Computed values

* Cs12Ag5CuGeTa5Te5S19 in P1: r²SCAN+rVV10 shear modulus 6 GPa, Young's modulus (Y) 16 GPa
* Cs3In(O2)3 in R32, #155: DFT (r2SCAN) calculated density 4.45 g cm⁻³, energy above the lowest-energy combination of other phases 250 meV atom⁻¹, cohesive energy 3.13 eV atom⁻¹
* TaMoN2 in C2/m: DFT (r2SCAN) bulk modulus K 309 GPa
* LiZn2AlS4 in Pmn21, P on S's site: the study of a defect (r²SCAN, against HSE06's band edges) ΔH_f of the defect at E_F = E_VBM + E_g/2 in its most favorable growth limit 1.11 eV
* Pt-Cu-Au compound PtCu2Au5 in P4/mmm, #123: DFT (r2SCAN) calculated density 17.17 g cm⁻³, energy above the lowest-energy combination of other phases 27 meV atom⁻¹, cohesive energy 3.86 eV atom⁻¹, N(E_F) 0.23 per eV per atom
* yttrium bismuth oxide (YBi3O6) in R3m, #160: HSE06+D3 calculated minimum direct band gap 2.40 eV, calculated E_g (with SOC) 2.18 eV, calculated density 8.12 g cm⁻³, energy above the lowest-energy combination of other phases 117 meV atom⁻¹
* SrCaNCl in Imma: r²SCAN+rVV10 volume per atom 21 A^3/atom
* vanadium telluride (V7Te) in F4132, #210: DFT (r2SCAN) ΔE_f -0.1 eV atom⁻¹
* Li-Mg-Ni compound Li8MgNi in P4/nmm, #129, (001) surface: DFT (r2SCAN) surface energy γ 0.4 J/m^2
* HfGeSb6Te12 in P3m1, #156: hybrid DFT (HSE06) calculated energy gap 1.1 eV
* Sm2Ni2Si2I in P-4m2: DFT (r2SCAN) energy above the lowest-energy combination of other phases 29 meV atom⁻¹, N(E_F) 0.32 per eV per atom
* Ti15TeO32 in Cm, #8: DFT (r2SCAN) volume per atom 11 A^3/atom
* Sc-Ni-Sn compound Sc5Ni2Sn in I4/mcm, #140: DFT (r2SCAN) (remark: the magnetic order is undecided) magnetization M 0.0 μB per atom
* RuTeS in P213, #198, neutral missing tellurium atom: r²SCAN+rVV10 ΔM_tot per vacancy 0.00 Bohr magnetons
* RbBaTa2Nb3O9 in P4mm, #99: DFT (r2SCAN) ΔE_f -2.7 eV atom⁻¹
* NaZr7Si7Te7 in Fmmm, #69: DFT (r2SCAN) calculated energy gap 0.0 eV
* KZr2Nb2Ge2O in P4/nmm: DFT (r2SCAN) ΔE_f -1.1 eV atom⁻¹
* hafnium tantalum carbide (HfTa2C2) in R-3m, #166, (01-18) surface: DFT (r2SCAN) E_vac − E_F 3.6 eV
* NaNi2SbAs2 in P63/mmc, #194: DFT (r2SCAN) ΔE_f -0.3 eV atom⁻¹
* lithium cobalt nitride (Li5CoN3) in Imm2, #44, neutral missing nitrogen atom, N-rich: DFT (r2SCAN) E_form 0.6 eV
* KBa3SbTe2 in Cc, #9: r²SCAN+rVV10 shear modulus 17 GPa, Young's modulus (Y) 42 GPa
* BaCu8In7O15F in Cm, #8, (010) surface: DFT (r2SCAN) surface energy γ 1.1 J/m^2
* CuTa2S4 in Pmn21: DFT (r2SCAN) ΔE_f -1.1 eV atom⁻¹
* Ge3P2Se3 in R3m, #160, (11-20) surface: r²SCAN+D4 surface energy γ 0.3 J/m^2
* Ba24Ca24Mg23Si3P46 in Cm, #8: LAK magnetization M 0.0 μB per atom
* titanium carbide (Ti6C5) in P3112, #151: DFT (r2SCAN) calculated density 4.72 g cm⁻³, energy above the lowest-energy combination of other phases -23 meV atom⁻¹, cohesive energy 7.00 eV atom⁻¹, N(E_F) 0.27 per eV per atom
* barium vanadium selenide (Ba3VSe5) in P-3c1, #165: r²SCAN+rVV10 ΔE_f -1.9 eV atom⁻¹
* barium scandium oxide (BaSc2O4) in C2/c, #15: DFT (r2SCAN) bulk modulus K 129 GPa
* antiperovskite Fe3InN, (310) surface: DFT (r2SCAN) E_vac − E_F 4.3 eV
* beryllium aluminum tin nitride (BeAl2SnN4) in Cm, #8: DFT (r2SCAN) magnetization M 0.0 μB per atom
* zirconium aluminum nitride (Zr6Al2N) in Fm-3m, #225: DFT (r2SCAN) (remark: the magnetic order is undecided) largest site-resolved magnetic moment 0.05 Bohr magnetons, saturation magnetisation μ_0M_s 0.06 T, absolute value of the spin polarization at E_F 49 %
* In2TeS2 in I41md, carriers: electrons: a thermal average over PBEsol's bands (fitted to HSE06's, with spin-orbit coupling) electron conductivity mass m*_c from the HSE06 band structure 0.281 m_e